B3LYP-D4/C-PCM predicts that aqueous-phase oxidation of the Ge-Ge bond of GeH(GeH<sub>3</sub>)(OH)-GeH<sub>3</sub> (Ge cluster model) by H<sub>2</sub>O<sub>2</sub> + HF (stepwise oxidation by 1 molar preassociated etchant with 3 added explicit waters) (remark: this method missed its lab check; ωB97M-V's barriers for Ge and SiGe are far above those from measured etch rates) has a ΔG at 25 °C from the lower to the upper of the two points defining the ωB97M-V barrier of 113.5 kJ/mol.

HSE06 ΔSCF on r2SCAN geometries predicts that a complex of a substitutional Nb impurity at the Hf site and an O vacancy (Nb<sub>Hf</sub>–V<sub>O</sub>) in monoclinic hafnium(IV) oxide in P2<sub>1</sub>/c (charge +1, on the O site with 4 Hf at 2.14 to 2.25 Å, atom: Hf with 6 O at 2.04 to 2.20 Å, 2.2 Å from the defect) (remark: such values missed their lab check, which had only other elements; the frozen core may make Hf's shifts 10 to 20% too large) has a Hf 4f core-electron binding energy shift (ΔCEBE) relative to the pristine lattice of -0.19 eV.

r2SCAN+rVV10 predicts that a surface Pd atom (bonded to H and 9 Pd; level with the adsorbate-free surface's top heavy atom; one of 3 alike) beside the adsorbed product of the step H2O → OH* + H* (H2O dissociates at a bond to H) on bare Pd(111) (coverage 0.95 per nm²) (remark: the product may have lower forms) has a palladium–hydrogen bond length of 1.80 angstrom, a min. Pd-Pd bond distance of 2.71 angstrom and a longest Pd–Pd bond length of 2.82 angstrom.

DD-PBE0 predicts that vacant O site in amorphous In–W–Zn oxide (In:W:Zn = 3:1:2) (site mean, E<sub>F</sub> set to the CBM, μ = ½E(O<sub>2</sub>)) (remark: a learned potential made the glass; not checked against measurements; single trapped electrons weren't searched, and may be lower in hybrids) has an energy of formation for charge state +2 of 4.48 eV.

HSE06+D3(BJ)//r2SCAN+rVV10 predicts that Al_4/SiO<sub>2</sub>(101) (α-cristobalite, 2.4 OSiMe3 nm⁻², 2.4 OH nm⁻²) (non-reacted adsorption configuration) (remark: the same calculation in r2SCAN+rVV10 missed its lab check; may include a change of the surface itself; an atom lies within the surface; rests on an intact structure that is metastable against reacting with the surface; the flat form isn't level) has an energy change on going from the flat-lying to the heaped or upright form of -0.74 eV.

DFT (r2SCAN) gives an H atom (of a hydroxyl; nearest O at 0.976 and 1.97 Å; its O has Zn at 2.08 Å (which has 5 O), In at 2.16 Å (6 O)) at interstitial H (charge +1; as a hydroxyl; nearest metals In at 2.4 Å, In at 2.4 Å, Ga at 2.4 Å, Zn at 2.6 Å and Zn at 3.2 Å) in a-In–Ga–Zn–O with cation ratio In:Ga:Zn = 3:1:2 (remark: such values missed their lab check, which had only other elements; a learned potential made the glass) a ²H quadrupole coupling constant C_Q of 0.257 MHz and an asymmetry parameter of the nuclear quadrupole interaction of 0.07.

rev-vdW-DF2 gives N<sub>2</sub>O on acac-precovered Ir(111) (3.1 acac/nm²) (1.61 nm² cell, acac: acetylacetonate) (remark: an adsorbed state may be short-lived; the layer has a lower arrangement that the search missed; the search may have missed a lower arrangement of the layer) a net charge of the adsorbed species by Bader analysis of -0.86 e, an adsorption-induced work function change of 0.36 eV and an upper end of the adsorbate's harmonic vibrational spectrum of 1510 cm-1.

r2SCAN+rVV10 predicts that polar orthorhombic (Pca21) Hf0.5Zr0.5O2 with N on 3.12% of the anion sites and F on 3.12% of the anion sites (stress-free, one quasi-random Hf16Zr16O60N2F2 cell, uniform polarization reversal with the polar and spacer layers swapping roles) has a transition-state cell volume normalised by the number of cation sites of 33.78 Å^3 and a calculated band-gap energy (at the transition state) of 4.40 eV.

DFT (r2SCAN) gives an O atom (bonded to 2 In and 1 Ga; 3.97 Å from the defect) at an O vacancy (charge +2; the missing O was bonded to 2 In and 1 Ga; nearest metals In at 2.0 Å, Ga at 2.1 Å, In at 2.7 Å, Zn at 3.1 Å and Ga at 3.1 Å) in a-In–Ga–Zn–O with cation ratio In:Ga:Zn = 4:1:1 (remark: not checked against measurements; a learned potential made the glass; without the cell's charged background, about 0.2 eV higher per unit of positive charge; with the core hole its sign may differ) an initial-state O 1s core-level binding energy shift relative to the O average in the defect-free film of -0.35 eV and an initial-state contribution to the O 1s binding energy shift, referenced to the same atom with no defect present of -0.16 eV.

ωB97M-V/SMD//B3LYP-D4 gives the aqueous reaction SiF3(C≡CH) + H2O → C2H2 + SiF3(OH) (1 molar in pure water, molecules treated as undissociated, explicit solvent omitted) (remark: checked against only a few measurements) a change in Gibbs energy on reaction at 25 °C of -74.2 kJ/mol and an electronic energy of reaction of -66.1 kJ/mol.

CCSD(T)//ωB97X-D3(BJ) gives the gas-phase dissociative ionization e⁻ + Mg(EtCp)(NH2) → Mg(EtCp) + NH2⁺ + 2 e⁻ (remark: not checked against measurements) a thermodynamic threshold energy at 0 K of 14.73 eV.

TASK predicts that N_i near the SiO<sub>2</sub>/Si<sub>3</sub>N<sub>4</sub> interface (depth of 1.2 Å in amorphous SiO<sub>2</sub> from interface 1, 1 N neighbor(s) in charge state +3, 3 Si neighbor(s) in charge state -3) (remark: one site in one model; includes a wider rearrangement of the stack; the defect moves or rebonds away from this site; not converged with the cell's size; its depth differs with its charge; the same calculation in HSE06 missed its lab check) has a (-1/-3) charge transition level above the a-Si<sub>3</sub>N<sub>4</sub> VBM of 2.14 eV.

r2SCAN ΔSCF predicts that a complex of a substitutional B impurity at the Al site and a substitutional S impurity at the N site (B<sub>Al</sub>–S<sub>N</sub>) in 2H-aluminium nitride (charge -1, atom: Al with 3 N at 1.86 to 1.87 Å and 1 S at 2.17 Å, 2.2 Å from the defect) (remark: such values missed their lab check, which had only other elements) has an Al 2p core-electron binding energy shift (ΔCEBE) relative to the pristine lattice of -0.44 eV, an Al 2p BE shift due to initial-state effects, relative to the perfect lattice of -0.31 eV and a final-state contribution to the Al 2p core-level shift relative to the perfect crystal of -0.13 eV.

DFT (r2SCAN) gives a Ga atom (bonded to 4 O at 1.82 to 1.93 Å) in amorphous In-Ga-O with In:Ga = 1:1 (undefected host, quenched structure no. 6) (remark: such values missed their lab check; a learned potential made the glass) a ⁷¹Ga quadrupole coupling C_Q (eQV_zz/h) of 19.0 MHz and an asymmetry parameter of the nuclear quadrupole interaction of 0.31.

TASK gives a Si dangling bond (backed by two O and one Si) with added S near the interface of SiO2 on Si0.75Ge0.25(110) strained to Si (1.4 angstroms inside the SiO<sub>2</sub> (amorphous) from interface 1) (remark: one site in one model; one charge is only metastable; a lower structure may be missing; the passivant also bonds to other atoms; the same calculation in HSE06 missed its lab check) an energy of the +1/0 transition level relative to the valence-band edge of Si<sub>0.75</sub>Ge<sub>0.25</sub> of -0.17 eV, an energy of the +1/-1 transition level relative to the valence-band edge of Si<sub>0.75</sub>Ge<sub>0.25</sub> of -0.39 eV and an energy of the 0/-1 transition level relative to the valence-band edge of Si<sub>0.75</sub>Ge<sub>0.25</sub> of -0.62 eV.

DFT (r2SCAN) predicts that an ordered alloy with gallium at a site fraction x = 1/16 on the germanium sublattice of Ge (germanium) in Fd-3m (Ge<sub>15</sub>Ga (R3m), uncharged cell, stretched in the [111] direction with all other strains free to relax) has a volume strain ε<sub>V</sub> in tension at ε = 15% of 11.1 %, a volume strain ε<sub>V</sub> in tension at ε = 17.5% of 13.4 %, a volume strain ε<sub>V</sub> in tension at ε = 18.6% of 14.2 %, a volume strain ε<sub>V</sub> in tension at ε = 20% of 15.4 % and a volume strain ε<sub>V</sub> in tension at ε = 22.5% of 17.0 %.

DFT (r2SCAN) predicts that Ru in Fm-3m (under a constant hydrostatic pressure of 8 GPa, in tension along [111], other stresses relaxed, stress and strain counted from the hydrostatic state) has an enthalpy change ΔH at a tensile strain of 1% of 2.6 meV per atom and an enthalpy change ΔH at a tensile strain of 2.5% of 16.0 meV per atom.

rev-vdW-DF2 gives monolayer H-MoTe2 on a polar monolayer of α-In2Se3 (2×2 on √3×√3 cells, rotated by 30°, the polar layer strained to fit, as the polar layer's dipole switches from away from H-MoTe2 to toward it) (remark: not checked against measurements; rough, as the gap is nearly or fully closed; sensitive to the choice of valence shells) an energy change per unit area of 1.83 meV Å⁻².

DFT (LDA) predicts that a coherent, periodic multilayer of rock-salt-type MgO and CaO with layers parallel to (111) (R-3m structure, 2/2 cation layers per period, no external stress, a ≤ b ≤ c in pseudocubic notation) (remark: not checked against measurements) has an a of 4.446 angstrom, a unit cell parameter b of 4.446 angstrom, a c of 4.446 angstrom, a V<sub>f</sub>.u. of 21.98 Å^3 and a maximum deviation from 90° of the angles between lattice vectors of 0.1 °.

r2SCAN+rVV10 gives the reaction OH* + AcOH → OAc* + H2O (surface group's replacement) on hydroxylated (110) face of rutile SnO<sub>2</sub> with 4.7 terminal OH and 4.7 bridging OH per nm² (cell cross-section 1.29 nm² parallel to the surface) (remark: sensitive to the slab's thickness) a Bader charge of the reacting Sn atom at the transition state of 2.60 e and a Bader charge of the reacting H atom at the transition state of 0.64 e.

DFT (r2SCAN) predicts that O interstitial close to the Si(001)/HfO<sub>2</sub> interface (6.5 Å into the amorphous HfO2 from interface 1, the upper (001) face of Si against HfO2, bonded to 3 Hf + 1 O at charge 0, bonded to 3 Hf at charge -2) (remark: one site in one model; shallow levels aren't counted; includes a wider rearrangement of the stack; its depth differs with its charge) has a charge state of lowest formation energy over the whole Si band gap of -2 e.

DFT-PBEsol predicts that Co (cobalt metal) in Fm-3m (under [110] uniaxial tensile stress) has a volume strain ε<sub>V</sub> in tension at ε = 1% of 0.4 %, a volume strain ε<sub>V</sub> in tension at ε = 2.5% of 1.1 % and a volume strain ε<sub>V</sub> in tension at ε = 5% of 1.9 %.

PW6B95-D3(BJ)//ωB97X-D3(BJ) gives the product complex of the gas-phase protolysis Hf(N(CH3)2)3Cp + HCOOH → Hf(N(CH3)2)3(HCOO) + CpH (spin singlet) (remark: not checked against measurements) an enthalpy relative to the separated reactants at 298 K of -53.7 kJ/mol.

G0W0@ωB97X-D3(BJ)//ωB97X-D3(BJ) predicts that gaseous TaFCl3 (name: trichlorofluorotantalum) (remark: not checked against measurements) has a binding energy of occupied level 7, counted from the highest, with levels of like energy grouped of 13.8 eV, a binding energy of occupied level 8, counted from the highest, with levels of like energy grouped of 14.5 eV, a binding energy of occupied level 9, counted from the highest, with levels of like energy grouped of 16.0 eV, a binding energy of occupied level 10, counted from the highest, with levels of like energy grouped of 16.8 eV, a binding energy of occupied level 11, counted from the highest, with levels of like energy grouped of 25.2 eV and a binding energy of occupied level 12, counted from the highest, with levels of like energy grouped of 36.4 eV.

r2SCAN+rVV10//rev-vdW-DF2 predicts that the reaction TiBr4* + H* → TiBr3* + HBr* on Al-terminated γ-TiAl(110) precovered with 8.8 H per nm² (1.37 nm² cell) (remark: the same calculation in rev-vdW-DF2 missed its lab check on clean surfaces' barriers; the energy of spin polarization is rev-vdW-DF2's; the layer rearranges into a higher form than its reference, and a lower one may exist; the path's real top is probably higher; only an estimate, as no saddle converged; the slab's lower magnetic state isn't used; the clean surface's value is doubtful) has a transition-state destabilisation relative to the clean surface, both energies referenced to the gas (positive = less stable) of 1.06 eV.

PBEsol on r2SCAN+rVV10 geometries predicts that a free-standing (-111) film of 6 cation layers cut from monoclinic (P21/c) ZrO2 (with 2 H2O taken up on each face, doped with 2 Y for Zr and 1 O vacancy per 44 Å² cell, dopants in the outermost cation layer) (remark: not checked against measurements) has a solution energy relative to bixbyite Y<sub>2</sub>O<sub>3</sub> and monoclinic ZrO<sub>2</sub> of -0.169 eV per Y.

r2SCAN+rVV10//rev-vdW-DF2 predicts that the reaction Al(N(CH3)2)2(Cp)* → Al(N(CH3)2)2* + (Cp)* on Al/Cu-terminated η2-CuAl(001) (axes b < c < a) (remark: the same calculation in rev-vdW-DF2 missed its lab check; the barrier may be too low, as DFT didn't follow the whole path) has an E<sub>TS</sub> − E(gas-phase reactant) of -2.57 eV.

binary-encounter-Bethe (BEB) theory on G0W0 levels//ωB97X-D3(BJ) predicts that gaseous SeCl(SMe) (name: chloro(methanethiolato)selenium) (remark: not checked against measurements) has a total electron impact ionisation cross-section at 70 eV of 14.9 Å², a total electron impact ionisation cross-section at 100 eV of 14.0 Å², a total electron impact ionisation cross-section at 200 eV of 10.5 Å², a total electron impact ionisation cross-section at 500 eV of 5.92 Å² and a total electron impact ionisation cross-section at 1000 eV of 3.52 Å².

PBEsol on HSE06 geometries gives an O vacancy with added N (charge +5; 1.6 Å into the amorphous In2O3 from the interface; nearest its centre are N at 0.0 Å, O at 1.2 Å and O at 1.2 Å) in a stack of amorphous In<sub>2</sub>O<sub>3</sub> capped with amorphous HfO<sub>2</sub> (remark: atoms' shifts narrowly missed their lab check; one small model of the interface; includes a wider rearrangement of the stack; atoms move off their sites) a defect-induced initial-state O 1s binding-energy shift for one atom 1.2 Å from the defect center (lower-valued of 2 site types at that distance) of 3.46 eV, a defect-induced ΔE<sub>B</sub>(O 1s) (initial state, one atom 1.2 Å from the defect center, higher of 2 distinct values there) of 3.61 eV, a defect-induced In 3d core-level binding-energy shift without final-state effects, for an individual atom 2.3 Å from the defect centre of 0.79 eV, a defect-induced O 1s core-level binding-energy shift without final-state effects, for an individual atom 2.4 Å from the defect centre of 0.85 eV, a defect-induced O 1s core-level binding-energy shift without final-state effects, for an individual atom 2.5 Å from the defect centre of 1.28 eV and a defect-induced O 1s core-level binding-energy shift without final-state effects, for an individual atom 3.0 Å from the defect centre of 0.33 eV.

PBEsol on HSE06 geometries predicts that a complex of a substitutional Sn impurity at the Ga site and a Ga vacancy (Sn<sub>Ga</sub>–V<sub>Ga</sub>) in hexagonal gallium mononitride (charge 0, spin 1, about Cs symmetry, nucleus: Sn with 4 N at 1.98 to 2.11 Å, part of the defect, 4.62 Å from the atom with the most spin) has a spin density integrated over the atom's Voronoi cell of 0.002 electrons.

rev-vdW-DF2 + harmonic transition-state theory predicts that migration of atomic oxygen out toward the stepped (211) face of rhodium (O coverage 9.9 atoms/nm² (7 per cell), most weakly bound atom moving from its most stable subsurface site (depth ≤ 2.15 Å) to its most stable surface site, the rest staying adsorbed) (remark: not checked against measurements; metastable, as a structure with another adatom moved lies lower; rough, as the saddle is mainly a motion of other atoms; the saddle leads to a state with another adatom moved; almost no barrier, so only a formal rate) has a base-10 logarithm of the rate constant in s⁻¹ at 200 °C of 13.0, a base-10 logarithm of the rate constant in s⁻¹ at 300 °C of 13.1 and a base-10 logarithm of the rate constant in s⁻¹ at 400 °C of 13.1.

r2SCAN+rVV10 gives cubic zinc-blende GaN with 6.25% of the cations substituted by Zn and 2.08% by W (fully relaxed, single Ga<sub>44</sub>Zn<sub>3</sub>WN<sub>48</sub> SQS) (remark: not checked against measurements) a lattice constant a of 4.502 angstrom.